We ran ωB97M-V/SMD//B3LYP-D4 on the second transition state in the aqueous oxidation of the Si-Ge bond of SiH3-GeH3 (a cluster model of SiGe) by HO2⁻ (3 further explicit waters, etchant at 1 mol/L, multistep oxidation; at this point: Ge-O forms, Si-Ge breaks and O-O breaks) and found that its Si-Ge Wiberg bond order (bond to the leaving group) is 0.60, its intrinsic atomic orbital charge on the central Si is 0.76 e and its intrinsic atomic orbital charge on the leaving Ge is 0.05 e.

When the first intermediate in the aqueous cleavage of the Si-Ge bond of SiH2(GeH3)-GeH3 (a cluster model of SiGe) by F⁻ (3 further explicit waters, etchant at 1 mol/L, associative path; at this point: adduct) is calculated with ωB97M-V/SMD//B3LYP-D4, the Si-Ge Wiberg bond order (bond to the leaving group) is 0.81, the intrinsic atomic orbital charge on the central Si is 0.55 e, the intrinsic atomic orbital charge on the leaving Ge is 0.04 e and the Si-F Wiberg bond order (new bond) is 0.26.

When the second transition state in the aqueous cleavage of the Si-Ge bond of SiH2(OH)-GeH3 (a cluster model of SiGe) by water (3 further explicit waters, in pure water, associative path; at this point: Si-Ge breaks) is calculated with ωB97M-V/SMD//B3LYP-D4, the Si-Ge Wiberg bond order (bond to the leaving group) is 0.45, the intrinsic atomic orbital charge on the central Si is 1.21 e and the intrinsic atomic orbital charge on the leaving Ge is -0.23 e.

When the first intermediate in the aqueous cleavage of the Si-Ge bond of SiH2(OH)-Ge(SiH3)3 (a cluster model of SiGe) by water (3 further explicit waters, in pure water, associative path; at this point: adduct) is calculated with ωB97M-V/SMD//B3LYP-D4, the Si-Ge Wiberg bond order (bond to the leaving group) is 0.78, the intrinsic atomic orbital charge on the central Si is 1.02 e and the intrinsic atomic orbital charge on the leaving Ge is -0.39 e.

We ran ωB97M-V/SMD//B3LYP-D4 on the second transition state in the aqueous cleavage of the Si-Ge bond of Si(GeH3)(OH)2-GeH3 (a cluster model of SiGe) by OH⁻ with N(CH3)4⁺ (3 further explicit waters, etchant at 1 mol/L, its parts already together, associative path; at this point: Si-Ge breaks) and found that its Si-Ge Wiberg bond order (bond to the leaving group) is 0.34, its intrinsic atomic orbital charge on the central Si is 1.44 e and its intrinsic atomic orbital charge on the leaving Ge is -0.28 e.

When the first transition state in the aqueous cleavage of the Si-Ge bond of SiH2(GeH3)-GeH3 (a cluster model of SiGe) by water (helped by H3PO4) (3 further explicit waters, etchant at 1 mol/L, direct path with no adduct; at this point: Si-O forms and Si-Ge breaks) is calculated with ωB97M-V/SMD//B3LYP-D4, the Si-Ge Wiberg bond order (bond to the leaving group) is 0.06, the intrinsic atomic orbital charge on the central Si is 0.81 e, the intrinsic atomic orbital charge on the leaving Ge is -0.39 e and the Si-O Wiberg bond order (forming bond) is 0.60.

When the second transition state of water attack on the SiGe model cluster Si(GeH3)F2-GeH3 in aqueous solution (Si–Ge cleavage pathway) (3 further explicit waters, in pure water, associative path; at this point: Si-Ge breaks) is calculated with ωB97M-V/SMD//B3LYP-D4, the Si-Ge Wiberg bond order (bond to the leaving group) is 0.21, the intrinsic atomic orbital charge on the central Si is 1.58 e and the intrinsic atomic orbital charge on the leaving Ge is -0.34 e.

When aqueous SiH2(OH)-Ge(GeH3)3 (before any attack on the bond shown by the dash) is calculated with ωB97M-V/SMD//B3LYP-D4, the Si-Ge Wiberg bond order (bond to the leaving group) is 0.94, the intrinsic atomic orbital charge on the central Si is 0.93 e, the intrinsic atomic orbital charge on the leaving Ge is -0.20 e, the HOMO energy is -9.158 eV and the LUMO energy (may be a diffuse state) is 0.782 eV.

When the second saddle point along the reaction coordinate for Si–Ge cleavage by HF2⁻ in water (SiGe modeled as a Si(GeH3)(OH)2-GeH3 cluster) (no further explicit waters, etchant at 1 mol/L, associative path; at this point: Si-Ge breaks) is calculated with ωB97M-V/SMD//B3LYP-D4, the Si-Ge Wiberg bond order (bond to the leaving group) is 0.24, the intrinsic atomic orbital charge on the central Si is 1.54 e and the intrinsic atomic orbital charge on the leaving Ge is -0.35 e.

We ran ωB97M-V/SMD//B3LYP-D4 on the transition state in the aqueous oxidation of the Si-Ge bond of SiH2(GeH3)-GeH3 (a cluster model of SiGe) by peracetic acid (3 further explicit waters, etchant at 1 mol/L, one-step oxidation; at this point: Si-O forms, Ge-O forms, Si-Ge breaks, O-O breaks and H transfer) and found that its Si-Ge Wiberg bond order (bond to the leaving group) is 0.76, its intrinsic atomic orbital charge on the central Si is 0.53 e, its intrinsic atomic orbital charge on the leaving Ge is 0.19 e and its Si-O Wiberg bond order (forming bond) is 0.41.

When the second transition state of water attack on the SiGe model cluster SiF3-GeH3 in aqueous solution (Si–Ge cleavage pathway) (3 further explicit waters, in pure water, associative path; at this point: Si-Ge breaks and 2 H transfers) is calculated with ωB97M-V/SMD//B3LYP-D4, the Si-Ge Wiberg bond order (bond to the leaving group) is 0.18, the intrinsic atomic orbital charge on the central Si is 2.06 e and the intrinsic atomic orbital charge on the leaving Ge is -0.34 e.

We ran ωB97M-V/SMD//B3LYP-D4 on the first intermediate in the aqueous cleavage of the Si-Ge bond of Si(OSiH3)3-GeH3 (a cluster model of SiGe under its native oxide) by OH⁻ (3 further explicit waters, etchant at 1 mol/L, associative path; at this point: adduct) and found that its Si-Ge Wiberg bond order (bond to the leaving group) is 0.83, its intrinsic atomic orbital charge on the central Si is 1.55 e and its intrinsic atomic orbital charge on the leaving Ge is 0.09 e.

When the first TS of Si-Ge cleavage (SiGe cluster model Si(GeH3)(OH)2-GeH3, etchant HF with H3O⁺, aqueous) (3 further explicit waters, etchant at 1 mol/L, its parts already together, associative path; at this point: Si-F forms and H transfer) is calculated with ωB97M-V/SMD//B3LYP-D4, the Si-Ge Wiberg bond order (bond to the leaving group) is 0.85, the intrinsic atomic orbital charge on the central Si is 1.17 e, the intrinsic atomic orbital charge on the leaving Ge is 0.10 e and the Si-F Wiberg bond order (forming bond) is 0.23.

When the first Si-Ge hydrolysis transition state (SiGe cluster model SiH2(OH)-Ge(SiH3)3, aqueous) (3 further explicit waters, in pure water, associative path; at this point: Si-O forms) is calculated with ωB97M-V/SMD//B3LYP-D4 (remark: the vibrations don't confirm a saddle), the Si-Ge Wiberg bond order (bond to the leaving group) is 0.79, the intrinsic atomic orbital charge on the central Si is 1.02 e, the intrinsic atomic orbital charge on the leaving Ge is -0.39 e and the Si-O Wiberg bond order (forming bond) is 0.26.

When the second activated complex formed as HF acts with H3O⁺ to break the Si–Ge bond of Si(GeH3)(OH)2-GeH3 (a cluster mimicking SiGe) in aqueous solution (3 further explicit waters, etchant at 1 mol/L, its parts already together, associative path; at this point: Si-Ge breaks) is calculated with ωB97M-V/SMD//B3LYP-D4, the Si-Ge Wiberg bond order (bond to the leaving group) is 0.17, the intrinsic atomic orbital charge on the central Si is 1.53 e and the intrinsic atomic orbital charge on the leaving Ge is -0.37 e.

We ran ωB97M-V/SMD//B3LYP-D4 on the first transition state in the aqueous cleavage of the Si-Ge bond of Si(GeH3)(OH)2-GeH3 (a cluster model of SiGe) by water (helped by H3PO4) (3 further explicit waters, etchant at 1 mol/L, associative path; at this point: Si-O forms) and found that its Si-Ge Wiberg bond order (bond to the leaving group) is 0.83, its intrinsic atomic orbital charge on the central Si is 1.17 e, its intrinsic atomic orbital charge on the leaving Ge is 0.06 e and its Si-O Wiberg bond order (forming bond) is 0.25.